Computed values

Calculations on K4SrCl6 [R-3c] with r²SCAN+rVV10 yield an effective mass of holes in the a–b plane of 8.8 m₀ and a hole effective mass along the c axis of 37 m₀.
With r²SCAN+rVV10, we obtain for Sn4SiS6 [Cc] a mh at 2° to [100] of 0.88 m₀, a b-axis hole effective mass of 4.2 m₀ and a hole effective mass at 2° from the c* axis of 5.0 m₀.
Calculations on SiSeS [P21/c, no. 14] with r²SCAN+rVV10 yield a b-axis hole effective mass of 2.0 m₀, a hole effective mass at 34° from the c* axis of 2.8 m₀ and a mh at 34° to [100] of 3.4 m₀.
Calculations on C9H20N2O4 [P21, no. 4] with r²SCAN+rVV10 yield a mh* along a of 5.7 m₀ and a b-axis hole effective mass of 9.7 m₀.
With r²SCAN+rVV10, we obtain for Rb2CeAg2Se4 [C2/m, no. 12] a b-axis hole effective mass of 0.47 m₀ and a mh* along a of 6.5 m₀.
Calculations on Sr3LaMn2W2O12 [P1] with r²SCAN+U yield a mh* (3° from c) of 4.0 m₀ and an effective mass of holes in a direction inclined at 4° to [1−10] of 11 m₀.
With r²SCAN+rVV10, we obtain for C7H6ClN5 [P21/c, no. 14] an effective mass of holes in a direction inclined at 5° to [101] of 7.7 m₀ and a b-axis hole effective mass of 10 m₀.
Calculations on Ag2Mn2GeS6 [C2/m, no. 12] with r2SCAN yield a mh at 13° to [100] of 0.76 m₀, a b-axis hole effective mass of 0.86 m₀ and a hole effective mass at 13° from the c* axis of 2.0 m₀.
Calculations on ordered MgSiAs1.5P0.5 [C2, no. 5] with r2SCAN yield a hole eff. mass (9° from bc-plane normal) of 0.30 m₀, a b-axis hole effective mass of 0.59 m₀ and a mh* (9° from c) of 0.60 m₀.
With r²SCAN+rVV10, we obtain for KTlAg2I4 [I222, no. 23] a mh* along a of 0.48 m₀, a b-axis hole effective mass of 0.49 m₀ and a hole effective mass along the c axis of 2.1 m₀.
With r²SCAN+rVV10, we obtain for LiCdAsS4 [I-4, no. 82] an effective mass of holes in the a–b plane of 1.2 m₀ and a hole effective mass along the c axis of 1.4 m₀.
Calculations on Na2GdTbO4 [I-4m2, no. 119] with r2SCAN yield an effective mass of holes in the a–b plane of 0.84 m₀.
Calculations on CaZnF4 [I41/amd, no. 141] with r2SCAN yield an effective mass of holes in the a–b plane of 4.2 m₀ and a hole effective mass along the c axis of 16 m₀.
With r²SCAN+U, we obtain for SrFeTeO6 [C2, no. 5] a mh at 2° to [100] of 3.4 m₀, a b-axis hole effective mass of 9.2 m₀ and a hole effective mass at 2° from the c* axis of 22 m₀.
Calculations on Tl2PdICl3 [Amm2, no. 38] with r²SCAN+rVV10 yield a mh* along a of 0.49 m₀, a b-axis hole effective mass of 0.52 m₀ and a hole effective mass along the c axis of 1.1 m₀.
Calculations on Na2CePmS4 [P2/m, no. 10] with r2SCAN yield a b-axis hole effective mass of 17 m₀.
Calculations on RbGdP4O12 [P21/c, no. 14] with r2SCAN yield a mh at 4° to [100] of 16 m₀ and a b-axis hole effective mass of 37 m₀.
With r2SCAN, we obtain for SrZrTeO6 [P-31c, no. 163] an effective mass of holes in the a–b plane of 4.0 m₀ and a hole effective mass along the c axis of 6.6 m₀.
With r²SCAN+U+rVV10, we obtain for MnBr3 [P-1] an effective mass of holes in a direction inclined at 8° to [1−10] of 2.1 m₀, an effective mass of holes in a direction inclined at 20° to [11−1] of 6.7 m₀ and an effective mass of holes in a direction inclined at 10° to [111] of 12 m₀.
Calculations on LaHf2F11 [Ibam, no. 72] with r2SCAN yield a b-axis hole effective mass of 7.2 m₀, a mh* along a of 12 m₀ and a hole effective mass along the c axis of 13 m₀.
Calculations on PdCrPaO6 [P-31c, no. 163] with r2SCAN yield an effective mass of holes in the a–b plane of 9.2 m₀ and a hole effective mass along the c axis of 6.5 m₀.
Calculations on KHgSbS3 [C2/c, no. 15] with r²SCAN+rVV10 yield a mh at 9° to [100] of 0.99 m₀, a hole effective mass at 9° from the c* axis of 1.4 m₀ and a b-axis hole effective mass of 3.1 m₀.
With r2SCAN, we obtain for alpha-Ca(BH4)2 [Fddd] a mh* along a of 1.1 m₀, a hole effective mass along the c axis of 1.3 m₀ and a b-axis hole effective mass of 2.2 m₀.
With r2SCAN, we obtain for SrSnIrO6 [P-31c, no. 163] an effective mass of holes in the a–b plane of 2.6 m₀ and a hole effective mass along the c axis of 4.1 m₀.